DFT results

crystal  system  method  remark  mixing energy relative to isostructural YCl and YF sheets [meV per atom]
Y₈Cl₇F  two-dimensional structure  PBE  doubtful: the cell and its end members may not have kept one structure  -5.924